According to PBEsol, CaB$_{2}$SiO$_{6}$ in R-3, No. 148 (-1% (11-20) biaxial strain) has a volume of 9.3 Å³/atom.
At the AM05 level, SrNb$_{2}$S$_{6}$ in C2/m, No. 12 (remark: doubtful: it includes the strain energy of another functional's geometry) shows a formation energy of -1.10 eV/atom.
According to rev-vdW-DF2, SrHgSn in P6$_{3}$mc, No. 186 ([0001] axis strained uniaxially by +2%) has a calculated band gap of 0.00 eV.
At the PBEsol level, YTl$_{2}$BiSeS$_{3}$ in Pm, No. 6 (remark: without LO-TO splitting) shows a highest zone-center phonon of 245 cm-1.